Sb substituting for Se (site 1 of 2) in a sheet of Zr3S2Se4 (1 in 12) was studied in vdW-DF-cx (remark: doubtful), where its work function equals 5.5 eV.

the (100) SrPdRuGe2 surface in #119 (8.4 Å thick) was studied in rMS-RPBEl, where its work function equals 3.7 eV.

the (10-10) Nb2Cu3Al surface in #194 (12.8 Å thick) was studied in r2SCAN+D3(BJ), where its work function equals 4.0 eV.

Within WC, a (10-11) surface slab of Ta7Cr6 (about 8 Å thick, with tungsten in place of the outermost chromium) is found to have a work function of 3.7 eV.

The (110) surface of Ta2WMo3N4 in P4mm (6.4 Å film) was studied in BEEF-vdW, where its work function equals 3.9 eV.

Within r²SCAN, the (10-10) Mo2CoNi2Si4 surface in #164 (9.8 Å thick) is found to have a work function of 4.6 eV.

the (100) Y2RhAl4Ge2 surface in #139 (8.3 Å thick) was studied in N12, where its work function equals 3.7 eV.

the (100) PuCu2Si2 surface in #139 (7.9 Å thick) was studied in GGA-PBEsol (remark: not the ground state), where its work function equals 4.0 eV.

Within GGA-PBEsol, the (001) CmAs surface in #225 (5.8 Å thick) is found to have a work function of 3.5 eV.

the (001) Ti2TaMo6 surface in #12 (8.2 Å thick) was studied in HSE, where its work function equals 3.7 eV.

Within optB88-vdW, the (11-20) SrCu surface in #166 (8.5 Å thick) is found to have a work function of 2.9 eV.

the (100) La3RhSe2 surface in #139 (8.5 Å thick) was studied in HSE, where its work function equals 2.8 eV.

the (11-20) Ta2CN surface in #187 (4.5 Å thick) was studied in optB88-vdW, where its work function equals 4.5 eV.

the (11-20) PtCu2 surface in #164 (8.0 Å thick) was studied in r²SCAN, where its work function equals 4.7 eV.

The (100) surface of AgCu7 in I4/mmm (7.3 Å film) was studied in GGA-PBEsol (remark: doubtful), where its work function equals 4.6 eV.

Within r2SCAN+rVV10, a sheet of NbMoSe2Te2 in Cm (2 layers) (remark: doubtful) is found to have a work function of 5.1 eV.